## HZO (space group #7), defect pair of an interstitial H atom and Ti replacing Hf (H_i–Ti_Hf), polar orthorhombic phase, Hf and Zr in alternate (001) planes, charge -2, spin 1/2, about C1 symmetry, nucleus: Zr with 7 O at 2.05 to 2.25 Å, 3.42 Å from the atom with the most spin
DD-PBE0 on HSE06 geometries results
remark: not checked against measurements
CQ(⁹¹Zr): -20.9 MHz

## hydroxylated monoclinic HfO2(-111), with 2.3 terminal OH and 2.3 bridging OH per nm², reaction O-H* + O-SiH2(NEt2)* → (O)2SiH2* + HNEt2 (later ligand exchange; following O-H* + SiH2(NEt2)2 → O-SiH2(NEt2)* + HNEt2; the grafted Si is bonded to one O of the surface), 1.31 nm² cell
r2SCAN+rVV10 results
top of the slab's occupied states referenced to vacuum before the step: -6.51 eV
vacuum-referenced LUMO level of the slab prior to the reaction: -1.82 eV